{"compound": "SrCaRu2O6 (strontium calcium ruthenium oxide)", "space_group": "Imm2, #44", "system": "+1% uniaxial strain parallel to [100]", "method": "DFT-PBEsol", "lattice constant a [Å]": 5.514, "lattice constant b [Å]": 7.685, "lattice constant c [Å]": 5.508, "density [g/cm³]": 6.059, "mean distance to the nearest neighbour [Å]": 2.052, "shortest distance from O to its first shell of neighbours [Å]": 1.962}
{"compound": "Sc2Cr17C2 (scandium chromium carbide)", "space_group": "C2/m, #12", "method": "DFT-PBE", "lattice constant a [Å]": 9.823, "lattice constant b [Å]": 8.157, "lattice constant c [Å]": 6.569, "β of the conventional cell [°]": 98.80}